Al<sub>3</sub>AsTe<sub>3</sub> (space group No. 8) by r2SCAN+rVV10 and r2SCAN -> elastic modulus c<sub>44</sub> 30.8 GPa, elastic modulus c<sub>55</sub> 26.3 GPa, elastic modulus c<sub>66</sub> 17.4 GPa, elastic modulus c<sub>15</sub> -2.0 GPa, elastic modulus c<sub>25</sub> 5.7 GPa, elastic modulus c<sub>35</sub> -10.7 GPa
ZnGeTeO<sub>6</sub> (space group No. 149) by r²SCAN -> elastic modulus c<sub>11</sub> 335 GPa, elastic modulus c<sub>12</sub> 156 GPa, elastic modulus c<sub>13</sub> 74.7 GPa, elastic modulus c<sub>33</sub> 192 GPa, elastic modulus c<sub>44</sub> 44.1 GPa, elastic modulus c<sub>15</sub> 12.4 GPa
InSbS (space group No. 8) by r2SCAN+rVV10 and r2SCAN -> elastic modulus c<sub>11</sub> 71.1 GPa, elastic modulus c<sub>12</sub> 23.0 GPa, elastic modulus c<sub>13</sub> 20.6 GPa, elastic modulus c<sub>22</sub> 96.8 GPa, elastic modulus c<sub>23</sub> 24.8 GPa, elastic modulus c<sub>33</sub> 36.9 GPa
shannonite (dilead oxide carbonate) by r²SCAN -> elastic modulus c<sub>44</sub> 14.4 GPa, elastic modulus c<sub>55</sub> 18.7 GPa, elastic modulus c<sub>66</sub> 13.7 GPa
Cu<sub>2</sub>CdSiTe<sub>2</sub>S<sub>2</sub> (space group No. 42) by r²SCAN -> elastic modulus c<sub>44</sub> 32.1 GPa, elastic modulus c<sub>55</sub> 33.2 GPa, elastic modulus c<sub>66</sub> 15.6 GPa
Ba<sub>2</sub>MgAs<sub>2</sub> (space group No. 36) by r2SCAN+rVV10 and r2SCAN -> elastic modulus c<sub>11</sub> 79.5 GPa, elastic modulus c<sub>12</sub> 22.2 GPa, elastic modulus c<sub>13</sub> 25.3 GPa, elastic modulus c<sub>22</sub> 60.1 GPa, elastic modulus c<sub>23</sub> 29.1 GPa, elastic modulus c<sub>33</sub> 57.5 GPa
Zn<sub>5</sub>SeS<sub>4</sub> (space group No. 156) by r²SCAN -> elastic modulus c<sub>11</sub> 123 GPa, elastic modulus c<sub>12</sub> 56.4 GPa, elastic modulus c<sub>13</sub> 43.2 GPa, elastic modulus c<sub>33</sub> 147 GPa, elastic modulus c<sub>44</sub> 28.2 GPa, elastic modulus c<sub>14</sub> -0.4 GPa
BaYCuCoO<sub>5</sub> (space group No. 99) by r2SCAN+U and HSE06 -> elastic modulus c<sub>11</sub> 264 GPa, elastic modulus c<sub>12</sub> 166 GPa, elastic modulus c<sub>13</sub> 69.7 GPa, elastic modulus c<sub>33</sub> 128 GPa, elastic modulus c<sub>44</sub> 51.1 GPa, elastic modulus c<sub>66</sub> 127 GPa
SrLaFeO<sub>4</sub> (space group No. 107) by r2SCAN+U and HSE06 -> elastic modulus c<sub>11</sub> 250 GPa, elastic modulus c<sub>12</sub> 78.9 GPa, elastic modulus c<sub>13</sub> 113 GPa, elastic modulus c<sub>33</sub> 257 GPa, elastic modulus c<sub>44</sub> 81.6 GPa, elastic modulus c<sub>66</sub> 74.7 GPa
Ca<sub>2</sub>Mg<sub>2</sub>GeSi (space group No. 99) by r²SCAN -> elastic modulus c<sub>11</sub> 115 GPa, elastic modulus c<sub>12</sub> 7.4 GPa, elastic modulus c<sub>13</sub> 30.5 GPa, elastic modulus c<sub>33</sub> 92.3 GPa, elastic modulus c<sub>44</sub> 40.2 GPa, elastic modulus c<sub>66</sub> 36.8 GPa
Mg<sub>3</sub>ZnO<sub>4</sub> (space group No. 215) by r²SCAN -> elastic modulus c<sub>11</sub> 161 GPa, elastic modulus c<sub>12</sub> 117 GPa, elastic modulus c<sub>44</sub> 81.5 GPa
CuAuGa<sub>2</sub>Te<sub>4</sub> (space group No. 82) by r2SCAN+rVV10 and r2SCAN -> elastic modulus c<sub>16</sub> 0.2 GPa
weberite lead pyroantimonate (space group No. 46) by r²SCAN -> elastic modulus c<sub>44</sub> 59.5 GPa, elastic modulus c<sub>55</sub> 91.3 GPa, elastic modulus c<sub>66</sub> 79.8 GPa
Mg<sub>3</sub>InGaO<sub>6</sub> (space group No. 160) by r²SCAN -> elastic modulus c<sub>11</sub> 232 GPa, elastic modulus c<sub>12</sub> 124 GPa, elastic modulus c<sub>13</sub> 101 GPa, elastic modulus c<sub>33</sub> 237 GPa, elastic modulus c<sub>44</sub> 58.5 GPa, elastic modulus c<sub>14</sub> -5.9 GPa
BaCuCoF<sub>6</sub> (space group No. 5) by r2SCAN+U and HSE06 -> elastic modulus c<sub>46</sub> -10.4 GPa
Sr2YAlTe5 (space group Cmc21) by r2SCAN+rVV10 and r2SCAN -> elastic modulus c<sub>11</sub> 79.9 GPa, elastic modulus c<sub>12</sub> 18.9 GPa, elastic modulus c<sub>13</sub> 26.4 GPa, elastic modulus c<sub>22</sub> 48.7 GPa, elastic modulus c<sub>23</sub> 26.3 GPa, elastic modulus c<sub>33</sub> 52.9 GPa
Cd<sub>3</sub>Te<sub>2</sub>Se (space group No. 9) by r2SCAN+rVV10 and r2SCAN -> elastic modulus c<sub>46</sub> -5.7 GPa
BaCu(SeO<sub>3</sub>)<sub>2</sub> (space group No. 31) by r2SCAN and HSE06 -> elastic modulus c<sub>44</sub> 25.7 GPa, elastic modulus c<sub>55</sub> 24.9 GPa, elastic modulus c<sub>66</sub> 23.5 GPa
Cu<sub>2</sub>InAlSe<sub>4</sub> (space group No. 121) by r²SCAN -> elastic modulus c<sub>11</sub> 89.6 GPa, elastic modulus c<sub>12</sub> 58.4 GPa, elastic modulus c<sub>13</sub> 55.2 GPa, elastic modulus c<sub>33</sub> 88.0 GPa, elastic modulus c<sub>44</sub> 36.6 GPa, elastic modulus c<sub>66</sub> 39.5 GPa
Zn<sub>2</sub>Si<sub>2</sub>As<sub>3</sub>P (space group No. 5) by r²SCAN -> elastic modulus c<sub>46</sub> 0.9 GPa
Ag<sub>4</sub>ZrSe<sub>4</sub> (space group No. 121) by r2SCAN+rVV10 and r2SCAN -> elastic modulus c<sub>11</sub> 76.2 GPa, elastic modulus c<sub>12</sub> 39.6 GPa, elastic modulus c<sub>13</sub> 42.1 GPa, elastic modulus c<sub>33</sub> 55.6 GPa, elastic modulus c<sub>44</sub> 6.4 GPa, elastic modulus c<sub>66</sub> 23.6 GPa
La<sub>2</sub>BiO<sub>5</sub> (space group No. 5) by r²SCAN -> elastic modulus c<sub>44</sub> 24.0 GPa, elastic modulus c<sub>55</sub> 42.0 GPa, elastic modulus c<sub>66</sub> 27.2 GPa, elastic modulus c<sub>15</sub> -4.2 GPa, elastic modulus c<sub>25</sub> -2.1 GPa, elastic modulus c<sub>35</sub> -10.5 GPa
Ba<sub>3</sub>SrMg<sub>4</sub>F<sub>16</sub> (space group No. 8) by r²SCAN -> elastic modulus c<sub>11</sub> 85.3 GPa, elastic modulus c<sub>12</sub> 47.2 GPa, elastic modulus c<sub>13</sub> 40.7 GPa, elastic modulus c<sub>22</sub> 149 GPa, elastic modulus c<sub>23</sub> 57.7 GPa, elastic modulus c<sub>33</sub> 90.2 GPa
Cu4SnP10 (space group R3m) by r²SCAN -> elastic modulus c<sub>11</sub> 145 GPa, elastic modulus c<sub>12</sub> 23.7 GPa, elastic modulus c<sub>13</sub> 18.9 GPa, elastic modulus c<sub>33</sub> 189 GPa, elastic modulus c<sub>44</sub> 55.1 GPa, elastic modulus c<sub>14</sub> 18.0 GPa
CuAlTeSe (space group No. 9) by r²SCAN -> elastic modulus c<sub>44</sub> 40.1 GPa, elastic modulus c<sub>55</sub> 40.4 GPa, elastic modulus c<sub>66</sub> 19.2 GPa, elastic modulus c<sub>15</sub> -0.6 GPa, elastic modulus c<sub>25</sub> -0.1 GPa, elastic modulus c<sub>35</sub> -1.3 GPa
Ag2BeSiS4 (space group I-4) by r²SCAN -> elastic modulus c<sub>11</sub> 105 GPa, elastic modulus c<sub>12</sub> 64.1 GPa, elastic modulus c<sub>13</sub> 63.0 GPa, elastic modulus c<sub>33</sub> 86.7 GPa, elastic modulus c<sub>44</sub> 24.2 GPa, elastic modulus c<sub>66</sub> 37.7 GPa
divanadium pentoxide (space group No. 9) by r²SCAN -> elastic modulus c<sub>11</sub> 160 GPa, elastic modulus c<sub>12</sub> 39.5 GPa, elastic modulus c<sub>13</sub> 38.2 GPa, elastic modulus c<sub>22</sub> 45.7 GPa, elastic modulus c<sub>23</sub> 1.5 GPa, elastic modulus c<sub>33</sub> 53.3 GPa
Sr<sub>2</sub>InTiS<sub>5</sub> (space group No. 36) by r2SCAN and HSE06 -> elastic modulus c<sub>44</sub> 29.4 GPa, elastic modulus c<sub>55</sub> 29.5 GPa, elastic modulus c<sub>66</sub> 30.6 GPa
Hg<sub>2</sub>CdS<sub>3</sub> (space group No. 36) by r2SCAN+rVV10 and r2SCAN -> elastic modulus c<sub>11</sub> 81.6 GPa, elastic modulus c<sub>12</sub> 55.3 GPa, elastic modulus c<sub>13</sub> 48.0 GPa, elastic modulus c<sub>22</sub> 81.6 GPa, elastic modulus c<sub>23</sub> 48.3 GPa, elastic modulus c<sub>33</sub> 93.2 GPa
K<sub>3</sub>MoO(SH)S<sub>3</sub> (space group No. 31) by r2SCAN+rVV10 and r2SCAN -> elastic modulus c<sub>44</sub> 10.5 GPa, elastic modulus c<sub>55</sub> 13.4 GPa, elastic modulus c<sub>66</sub> 11.5 GPa
lithium indium pyrophosphate (space group No. 4) by r²SCAN -> elastic modulus c<sub>11</sub> 115 GPa, elastic modulus c<sub>12</sub> 39.6 GPa, elastic modulus c<sub>13</sub> 46.8 GPa, elastic modulus c<sub>22</sub> 112 GPa, elastic modulus c<sub>23</sub> 50.2 GPa, elastic modulus c<sub>33</sub> 116 GPa
MgIn<sub>2</sub>TiO<sub>6</sub> (space group No. 146) by r²SCAN -> elastic modulus c<sub>15</sub> 2.3 GPa